Q: What does DFT (r2SCAN) give for a (11-20)-oriented surface of MgSc2Se in R-3m, rhombohedral (slab thickness = 5.4 Å)?
A: The mean nearest-neighbour distance is 2.701 angstrom, the distance between the top and bottom atomic planes of the slab is 4.440 angstrom and the minimum nearest-neighbour distance is 2.608 angstrom.

Task: estimate the DFT-PBEsol result for S substituting for Br (next to 2 Th) in a sheet of SrThBr6 (1 in 24).
Answer: net spin magnetization integrated over the cell 1 Bohr magnetons and maximum atom-resolved spin moment 0.575 Bohr magnetons

Q: What does r2SCAN+rVV10 give for the neutral Bi vacancy (next to 5 Cs, 3 K and 3 Rb) in Cs3RbK2Bi2 in P3m1, trigonal (32-atom host supercell)?
A: The calculated maximum gap around the Fermi energy is 0.262 eV and the calculated energy of the lowest unoccupied state relative to the highest occupied state is 0.000 eV.

Task: estimate the hybrid DFT (HSE06) result for substitutional Zn on the Al site (8-fold site) in HfNi4Al3 in R-3m, rhombohedral (1/12 substitution) (remark: doubtful: it includes the strain energy of another functional's geometry).
Answer: ΔE_sub 0.91 eV

Q: What does DFT-PBEsol give for a (11-20)-oriented surface of NaFeO6I in P312, trigonal (slab thickness = 7.5 Å)?
A: The E_surf is 1.01 J m-2.

Task: estimate the DFT (LDA) result for a (100)-oriented surface of CaPbO3 (calcium metaplumbate) in Pnma, orthorhombic (slab thickness = 8.9 Å).
Answer: VBM depth below vacuum 6.29 eV

Q: What does optB86b-vdW give for TaSe2 (tantalum(IV) selenide) in P-6m2, hexagonal?
A: The average DOS within approximately ±0.4 eV of the Fermi level is 0.675 states/eV per atom.

Q: What does hybrid DFT (HSE06) give for KAgCO3 (silver potassium carbonate) in Ibca, orthorhombic?
A: The enthalpy of formation is -1.35 eV/atom.

Q: What does hybrid DFT (HSE06) give for substitutional Hf on the Lu site in La2YLuO6 in P2_1/c, monoclinic (1/4 substitution) (remark: doubtful: the k-mesh, or the interpolation on it, may be too coarse)?
A: The calculated maximum gap around the Fermi energy is 5.701 eV.

Task: estimate the hybrid DFT (HSE06) result for substitutional P on the S site (2-fold site) in PtGeS2Se in C2/m, monoclinic (with 5% phosphorus).
Answer: calculated maximum gap around the Fermi energy 1.199 eV, calculated energy of the lowest unoccupied state relative to the highest occupied state 1.199 eV, net spin magnetization integrated over the cell 1 Bohr magnetons and maximum atom-resolved spin moment 0.471 Bohr magnetons

Task: estimate the DFT (r2SCAN) result for the neutral Co vacancy (site 1 of 3) in La2Co3NiSi4 in P-4m2, tetragonal (30-atom cell, chemical potentials of the pure elements) (remark: doubtful).
Answer: formation energy 1.57 eV

Task: estimate the hybrid DFT (HSE06) result for the (100) surface of Cs2SnCl3Br in I4mm (5.5 Å film).
Answer: electron affinity (EA) 1.67 eV